Calculated properties

Crystal & Symmetry & Theory & Result \\
\hline
ordered MgS0.5Se0.25Te0.25 & P3m1 & DFT-HSE06 & computed smallest direct gap 2.265 eV \\
ordered Sc0.5In0.25Ga0.25N & Pmm2 & PET-OMat-S+D3(BJ) (machine-learned potential) & formation energy -1.0 eV per atom \\